First-principles data

We ran r2SCAN on a Ga atom (bonded to 4 O; 3.98 Å from the defect) at an O vacancy (charge +2; the missing O was bonded to 1 In and 2 Ga; nearest metals Ga at 2.2 Å, Ga at 2.3 Å, In at 2.5 Å, Ga at 2.8 Å and Ga at 3.6 Å) in amorphous In-Ga-O with In:Ga = 1:1 (remark: not checked against measurements; a learned potential made the glass; without the cell's charged background, about 0.2 eV higher per unit of positive charge; with the core hole its sign may differ) and found that its initial-state contribution to the Ga 1s binding energy shift from the average over Ga atoms in the defect-free film is -0.35 eV and its ΔEB(Ga 1s, initial state) with respect to the same site in the defect-free cell is 0.13 eV. We ran r2SCAN on a Ga atom (with a share of the trapped electrons; neighbours O at 1.95, 2.01 and 2.14 Å; nearest metal Zn at 2.51 Å; 1.68 Å from the defect) at an O vacancy (charge 0; the missing O was bonded to 1 In, 1 Ga and 1 Zn; nearest metals Ga at 1.7 Å, Zn at 1.7 Å, In at 2.9 Å, Ga at 3.1 Å and Ga at 3.2 Å) in amorphous In-Ga-Zn-O (In:Ga:Zn = 1:2:1) (remark: not checked against measurements; a learned potential made the glass; includes a lasting rearrangement of the glass; with the core hole its sign may differ) and found that its initial-state contribution to the Ga 1s binding energy shift from the average over Ga atoms in the defect-free film is 0.42 eV and its ΔEB(Ga 1s, initial state) with respect to the same site in the defect-free cell is 0.15 eV. When a Ga atom (bonded to 5 O; 2.42 Å from the defect) at an O vacancy (charge +2; the missing O was bonded to 3 Ga; nearest metals Ga at 1.8 Å, Ga at 2.1 Å, Ga at 2.4 Å, Ga at 2.8 Å and Ga at 3.3 Å) in amorphous Ga2O3 is calculated with r2SCAN (remark: not checked against measurements; a learned potential made the glass; the structure isn't a minimum in HSE06; includes a lasting rearrangement of the glass; without the cell's charged background, about 0.2 eV higher per unit of positive charge; with the core hole its sign may differ), the initial-state contribution to the Ga 1s binding energy shift from the average over Ga atoms in the defect-free film is 0.24 eV and the ΔEB(Ga 1s, initial state) with respect to the same site in the defect-free cell is 0.03 eV. When a Ga atom (bonded to 5 O; 3.13 Å from the defect) at an O vacancy holding one H (charge +1; as H on metal; the missing O was bonded to 1 In, 1 Ga and 1 Zn; nearest metals Ga at 1.8 Å, Zn at 1.9 Å, In at 2.3 Å, Ga at 3.2 Å and Ga at 3.5 Å) in amorphous In-Ga-Zn-O (In:Ga:Zn = 3:2:1) is calculated with r2SCAN (remark: not checked against measurements; a learned potential made the glass; without the cell's charged background, about 0.2 eV higher per unit of positive charge; with the core hole its sign may differ), the initial-state contribution to the Ga 1s binding energy shift from the average over Ga atoms in the defect-free film is 0.06 eV and the ΔEB(Ga 1s, initial state) with respect to the same site in the defect-free cell is -0.01 eV. When a Ga atom (neighbours O at 1.85, 1.86 and 1.91 Å; H at 1.54 Å; nearest metal Zn at 3.04 Å; 1.54 Å from the defect) at interstitial H (charge -1; as H on metal; nearest metals Ga at 1.5 Å, Zn at 2.2 Å, Ga at 2.7 Å, Ga at 3.2 Å and Zn at 3.7 Å) in amorphous Ga-Zn oxide (Ga:Zn = 2:1) is calculated with r2SCAN (remark: not checked against measurements; a learned potential made the glass; usually not the lowest form at this charge; without the cell's charged background, about 0.2 eV higher per unit of positive charge; with the core hole its sign may differ), the initial-state contribution to the Ga 1s binding energy shift from the average over Ga atoms in the defect-free film is 0.35 eV and the ΔEB(Ga 1s, initial state) with respect to the same site in the defect-free cell is -0.05 eV. We ran r2SCAN on a Ga atom (bonded to 4 O; 3.30 Å from the defect) at an O vacancy holding two H (charge +2; as one H on metal and a hydroxyl; the missing O was bonded to 2 Ga and 1 Zn; nearest metals Ga at 1.8 Å, Ga at 2.1 Å, Zn at 2.5 Å, Ga at 2.9 Å and Ga at 3.1 Å) in amorphous Ga-Zn-O with Ga:Zn = 5:1 (remark: not checked against measurements; a learned potential made the glass; without the cell's charged background, about 0.2 eV higher per unit of positive charge; with the core hole its sign may differ) and found that its initial-state contribution to the Ga 1s binding energy shift from the average over Ga atoms in the defect-free film is 0.23 eV and its ΔEB(Ga 1s, initial state) with respect to the same site in the defect-free cell is 0.20 eV. We ran r2SCAN on a Ga atom (bonded to 4 O; to 5 O without the defect; 3.94 Å from the defect) at an O vacancy holding one H (charge +1; as H on metal; the missing O was bonded to 1 In and 2 Ga; nearest metals Ga at 1.7 Å, In at 2.2 Å, Ga at 2.8 Å, Ga at 3.0 Å and Ga at 3.3 Å) in amorphous In-Ga oxide (In:Ga = 1:5) (remark: not checked against measurements; a learned potential made the glass; includes a lasting rearrangement of the glass; without the cell's charged background, about 0.2 eV higher per unit of positive charge; with the core hole its sign may differ) and found that its initial-state contribution to the Ga 1s binding energy shift from the average over Ga atoms in the defect-free film is -0.34 eV and its ΔEB(Ga 1s, initial state) with respect to the same site in the defect-free cell is -0.09 eV. When a Ga atom (neighbours O at 1.85, 1.87, 2.11 and 2.16 Å; H at 1.60 Å; nearest metal Ga at 3.30 Å; 1.6 Å from the defect) at an O vacancy holding one H (charge +1; as H on metal; the missing O was bonded to 2 In and 2 Ga; nearest metals Ga at 1.9 Å, Ga at 2.4 Å, In at 2.4 Å, In at 2.8 Å and In at 3.4 Å) in amorphous In-Ga-Zn-O (In:Ga:Zn = 2:3:1) is calculated with r2SCAN (remark: not checked against measurements; a learned potential made the glass; without the cell's charged background, about 0.2 eV higher per unit of positive charge; with the core hole its sign may differ), the initial-state contribution to the Ga 1s binding energy shift from the average over Ga atoms in the defect-free film is 0.34 eV and the ΔEB(Ga 1s, initial state) with respect to the same site in the defect-free cell is 0.08 eV.